HISS run on Mo5Pt [Cmmm, No. 65] finished: electronic DOS in a window of about ±0.2 eV centered on the Fermi energy = 0.648 states/eV per atom